{"compound": "BaHfSb2", "space_group": "No. 166", "method": "HSE06", "mass per unit volume [g/cm³]": 7.23}
{"compound": "Na2PtH4", "space_group": "No. 139", "method": "HSE06", "net spin moment [Bohr magnetons per atom]": 0.00}
{"compound": "LiFeSiO4", "space_group": "No. 82", "system": "transition: Néel", "method": "r2SCAN+rVV10 fit to orders", "Weiss constant from a fit to ordered spin states [K]": -13, "magnon bandwidth from energy mapping [meV]": 1, "magnon velocity from energy mapping [km/s]": 0.6}
{"compound": "MgH(BH4)", "space_group": "No. 22", "method": "r2SCAN", "mass per unit volume [g/cm³]": 0.67, "decomposition energy ΔE_d (compound minus competing phases) [meV per atom]": 59, "cohesive energy [eV/atom]": 2.99}
{"compound": "delta-Ni5Ga3", "method": "r2SCAN", "bulk modulus [GPa]": 188}
{"compound": "K3VO3S", "space_group": "No. 11", "method": "HSE06", "calculated band gap [eV]": 4.34}
{"compound": "LiCa2CoN2", "space_group": "No. 47", "system": "transition: Néel", "method": "r2SCAN linear response, mean field", "Néel temperature in the mean-field approximation (linear response) [K]": 1332}
{"compound": "CsRbSe", "space_group": "No. 87", "method": "r2SCAN+rVV10", "mean atomic volume [Å3/atom]": 43.5}